1. a-InGaZnO (In:Ga:Zn = 1:2:1), O atom (neighbours Ga at 1.87 Å (which has 5 O), Zn at 1.97 Å (3 O), Zn at 2.04 Å (4 O), In at 2.40 Å (6 O); 2.4 Å from the defect) at an O vacancy (charge 0; the missing O was bonded to 1 Ga and 3 Zn; nearest metals Zn at 1.5 Å, Zn at 1.6 Å, Zn at 1.6 Å, Ga at 2.7 Å and In at 3.5 Å), broadening = 1 eV, energy calibrated to expt. ZnO peak: LAK with a full core hole on r2SCAN geometries (remark: such values missed their lab check; a learned potential made the glass) O K-edge onset energy (σ = 0.25 Mb) 532.33 eV, O K-edge absorption centroid position in the 528–548 eV window 538.73 eV, location of the 1st of 3 maxima in the O K-edge absorption cross-section 534.6 eV, O K-edge absorption peak energy (2nd of 3 peaks) 539.0 eV, energy of the 3rd of 3 peaks in the O K-edge XAS spectrum 542.8 eV
2. a-InGaZnO (In:Ga:Zn = 3:1:2), O atom (of a hydroxyl; neighbours Ga at 1.92 Å (which has 5 O), Zn at 2.07 Å (4 O), In at 2.52 Å (5 O); H at 0.992 Å; 0.99 Å from the defect) at interstitial H (charge +1; as a hydroxyl; nearest metals Zn at 2.3 Å, Ga at 2.4 Å, Zn at 2.7 Å, In at 2.8 Å and Ga at 2.9 Å), broadening = 1 eV, energy calibrated to expt. ZnO peak: LAK with a full core hole on r2SCAN geometries (remark: such values missed their lab check; a learned potential made the glass) O K-edge onset energy (σ = 0.25 Mb) 534.17 eV, O K-edge absorption centroid position in the 528–548 eV window 539.43 eV, energy position E_max of the only O K-edge XAS maximum 537.5 eV
3. InGaZnO4 (amorphous), O atom (neighbours Zn at 1.97 Å (which has 4 O), Zn at 2.03 Å (4 O), In at 2.11 Å (6 O), In at 2.19 Å (6 O)), quenched sample no. 1, free of defects, convolved with a 1 eV broadening function, energies calibrated on the observed peak of ZnO: r2SCAN with half a core hole (remark: such values missed their lab check; a learned potential made the glass) O K-edge onset energy (σ = 0.25 Mb) 531.49 eV, O K-edge absorption centroid position in the 528–548 eV window 538.81 eV, location of the 1st of 3 maxima in the O K-edge absorption cross-section 533.7 eV, O K-edge absorption peak energy (2nd of 3 peaks) 538.8 eV, energy of the 3rd of 3 peaks in the O K-edge XAS spectrum 542.2 eV
4. a-InGaZnO (In:Ga:Zn = 1:3:6), O atom (of those within 4 Å) whose 1s level changes most at an O vacancy (charge +2): LAK with a full core hole on r2SCAN geometries (remark: such values missed their lab check; a learned potential made the glass; some sites aren't minima in HSE06; some sites include a lasting rearrangement of the glass) ⟨E_onset⟩ of the O K edge (mean of 4 sites coordinated to 1 In + 1 Ga + 2 Zn, σ_abs = 0.25 Mb, broadening 1 eV, aligned to exp. ZnO peak) 532.07 eV, centre of gravity of the oxygen K-edge absorption spectrum over 528–548 eV, with 1 eV broadening and calibration to the measured peak of ZnO, averaged across 17 sites 538.52 eV, centre of gravity of the oxygen K-edge X-ray absorption from 528 to 548 eV, with 1 eV broadening and the energy scale set by the measured ZnO peak, smallest of 17 site values 538.09 eV, O K-edge XANES centroid energy (max. of 17 sites, range 528–548 eV, broadening 1 eV, calibrated to the expt. ZnO peak) 538.97 eV, 1σ width of the distribution of O K-edge spectral centroids over 17 absorbing sites 0.24 eV, intensity-weighted mean energy of the O K-edge absorption from 528 to 548 eV, averaged over the 3 sites bonded to 2 gallium and 1 zinc atoms, with 1 eV broadening and calibration to the measured peak of ZnO 538.60 eV
5. amorphous In-Zn oxide (In:Zn = 1:1), O atom (neighbours Zn at 2.07 Å (which has 4 O), In at 2.13 Å (5 O), In at 2.14 Å (5 O), In at 2.14 Å (5 O); 2.26 Å from the defect) at an O vacancy (charge +2; the missing O was bonded to 4 In; nearest metals In at 2.3 Å, In at 2.3 Å, In at 2.3 Å, In at 2.5 Å and In at 3.3 Å), 1 eV broadening, energy scale calibrated to ZnO's measured peak: LAK with a full core hole on r2SCAN geometries (remark: such values missed their lab check; a learned potential made the glass; the structure isn't a minimum in HSE06; includes a lasting rearrangement of the glass) O K-edge onset energy (σ = 0.25 Mb) 531.44 eV, O K-edge absorption centroid position in the 528–548 eV window 538.31 eV, location of the 1st of 2 maxima in the O K-edge absorption cross-section 533.6 eV, O K-edge absorption peak energy (2nd of 2 peaks) 539.4 eV
6. amorphous In-Ga-Zn oxide (In:Ga:Zn = 4:2:3), O atom (neighbours Zn at 1.95 Å (which has 4 O), Ga at 1.99 Å (5 O), In at 2.10 Å (5 O)), defect-free, quenched sample 2, 1 eV broadening, energy scale calibrated to ZnO's measured peak: r2SCAN with half a core hole (remark: such values missed their lab check; a learned potential made the glass) O K-edge onset energy (σ = 0.25 Mb) 531.03 eV, O K-edge absorption centroid position in the 528–548 eV window 538.46 eV, location of the 1st of 4 maxima in the O K-edge absorption cross-section 536.6 eV, O K-edge absorption peak energy (2nd of 4 peaks) 539.1 eV, energy of the 3rd of 4 peaks in the O K-edge XAS spectrum 543.4 eV, oxygen K-edge absorption peak energy (4th of 4 peaks) 546.4 eV
7. amorphous In-Ga oxide (In:Ga = 3:1), O atom (of a hydroxyl; neighbours In at 2.18 Å (which has 5 O), In at 2.25 Å (5 O), In at 2.29 Å (6 O); H at 1.007 Å; 1.01 Å from the defect) at interstitial H (charge +1; as a hydroxyl; nearest metals In at 2.5 Å, In at 2.7 Å, In at 2.7 Å, Ga at 2.8 Å and Ga at 2.9 Å), 1 eV broadening, energy scale calibrated to ZnO's measured peak: LAK with a full core hole on r2SCAN geometries (remark: such values missed their lab check; a learned potential made the glass; includes a lasting rearrangement of the glass) O K-edge onset energy (σ = 0.25 Mb) 533.43 eV, O K-edge absorption centroid position in the 528–548 eV window 539.38 eV, location of the 1st of 2 maxima in the O K-edge absorption cross-section 537.7 eV, O K-edge absorption peak energy (2nd of 2 peaks) 540.1 eV
8. a-InGaZnO (In:Ga:Zn = 10:1:1), O atom (neighbours Zn at 1.98 Å (which has 4 O), Zn at 1.99 Å (5 O), In at 2.13 Å (5 O), In at 2.14 Å (5 O)), quenched sample no. 4, free of defects, convolved with a 1 eV broadening function, energies calibrated on the observed peak of ZnO: r2SCAN with half a core hole (remark: such values missed their lab check; a learned potential made the glass) O K-edge onset energy (σ = 0.25 Mb) 531.43 eV, O K-edge absorption centroid position in the 528–548 eV window 538.93 eV, location of the 1st of 4 maxima in the O K-edge absorption cross-section 534.7 eV, O K-edge absorption peak energy (2nd of 4 peaks) 538.6 eV, energy of the 3rd of 4 peaks in the O K-edge XAS spectrum 540.8 eV, oxygen K-edge absorption peak energy (4th of 4 peaks) 543.4 eV
9. a-InGaZnO (In:Ga:Zn = 1:3:2), O atom (neighbours Ga at 1.89 Å (which has 4 O), Zn at 1.97 Å (4 O), Ga at 2.01 Å (5 O), In at 2.23 Å (5 O); 3.13 Å from the defect) at an O vacancy (charge +2; the missing O was bonded to 2 In and 1 Zn; nearest metals In at 2.2 Å, In at 2.5 Å, Zn at 2.7 Å, Ga at 3.4 Å and Ga at 3.5 Å), broadening = 1 eV, energy calibrated to expt. ZnO peak: r2SCAN with half a core hole (remark: such values missed their lab check; a learned potential made the glass; includes a lasting rearrangement of the glass) O K-edge onset energy (σ = 0.25 Mb) 532.56 eV, O K-edge absorption centroid position in the 528–548 eV window 539.03 eV, location of the 1st of 2 maxima in the O K-edge absorption cross-section 536.5 eV, O K-edge absorption peak energy (2nd of 2 peaks) 541.4 eV
10. a-InGaZnO (In:Ga:Zn = 2:1:2), O atom (neighbours In at 2.09 Å (which has 5 O), In at 2.15 Å (6 O), In at 2.24 Å (6 O)), quenched sample no. 3, free of defects, convolved with a 1 eV broadening function, energies calibrated on the observed peak of ZnO: LAK with a full core hole on r2SCAN geometries (remark: such values missed their lab check; a learned potential made the glass) O K-edge onset energy (σ = 0.25 Mb) 531.12 eV, O K-edge absorption centroid position in the 528–548 eV window 537.93 eV, location of the 1st of 2 maxima in the O K-edge absorption cross-section 533.6 eV, O K-edge absorption peak energy (2nd of 2 peaks) 536.9 eV
11. In2O3 (amorphous), O atom (neighbours In at 2.05 Å (which has 4 O), In at 2.12 Å (6 O), In at 2.20 Å (5 O); 2.12 Å from the defect) at an O vacancy (charge +2; the missing O was bonded to 4 In; nearest metals In at 2.2 Å, In at 2.5 Å, In at 2.9 Å, In at 3.0 Å and In at 3.6 Å), broadening = 1 eV, energy calibrated to expt. ZnO peak: LAK with a full core hole on r2SCAN geometries (remark: such values missed their lab check; a learned potential made the glass) O K-edge onset energy (σ = 0.25 Mb) 531.10 eV, O K-edge absorption centroid position in the 528–548 eV window 538.17 eV, location of the 1st of 3 maxima in the O K-edge absorption cross-section 532.7 eV, O K-edge absorption peak energy (2nd of 3 peaks) 537.9 eV, energy of the 3rd of 3 peaks in the O K-edge XAS spectrum 546.5 eV
12. amorphous indium gallium oxide with an atomic In:Ga ratio of 1:1, O atom (neighbours Ga at 1.86 Å (which has 3 O), Ga at 1.94 Å (5 O), In at 2.07 Å (7 O); 3.32 Å from the defect) at an O vacancy (charge 0; the missing O was bonded to 1 In and 2 Ga; nearest metals Ga at 1.6 Å, In at 1.6 Å, Ga at 2.7 Å, Ga at 3.0 Å and In at 3.2 Å), broadening = 1 eV, energy calibrated to expt. ZnO peak: LAK with a full core hole on r2SCAN geometries (remark: such values missed their lab check; a learned potential made the glass) O K-edge onset energy (σ = 0.25 Mb) 532.00 eV, O K-edge absorption centroid position in the 528–548 eV window 539.00 eV, location of the 1st of 3 maxima in the O K-edge absorption cross-section 533.1 eV, O K-edge absorption peak energy (2nd of 3 peaks) 536.7 eV, energy of the 3rd of 3 peaks in the O K-edge XAS spectrum 539.9 eV